1. (110)-oriented AuBaSi3Sr surface in Fmmm, No. 69: DFT (r2SCAN) surface energy 0.80 J/m²
2. (101)-oriented CuMgPd2 surface in I4/mmm, No. 139: DFT (r2SCAN) work function 3.99 eV
3. (20-21)-oriented alpha-Zr surface: r²SCAN+rVV10 work function 3.80 eV [measured: Zr (P63/mmc): work function = 4.13 eV (compact iodide-process wire after prolonged annealing, thermionic emission)]
4. BaCuS3Y in Cmcm, No. 63: r²SCAN+rVV10 theoretical band gap 1.38 eV
5. AgLiS4SiSr in I-4, No. 82: DFT (r2SCAN) volume 21.2 Å³ per atom
6. (151)-oriented Mo2Nb2Ta surface in Cmcm, No. 63: DFT (r2SCAN) work function 4.58 eV
7. AlCuSe4Zn2 in I-42m, No. 121: hybrid DFT (HSE06) theoretical least direct gap 2.30 eV, theoretical band gap with spin-orbit coupling 2.23 eV
8. (110)-oriented Cs2NiO2 surface in I4/mmm, No. 139: the study of adsorption in HSE06 (starting from r²SCAN's structures) adsorption energy of H by HSE06 -0.48 eV
9. Cd8Hg7RuS8Te8 in P1, No. 1: r²SCAN+rVV10 formation energy -0.35 eV per atom
10. (103)-oriented Ba3GaIr2 surface in P4/mmm, No. 123, slab: large: DFT (r2SCAN) adsorption energy of H by r2SCAN -0.915 eV
11. RhZr in Cmcm, No. 63: DFT (r2SCAN) formation energy -0.87 eV per atom
12. (021)-oriented Al5Ge surface in Cmmm, No. 65: DFT (PBEsol) surface energy 0.95 J/m²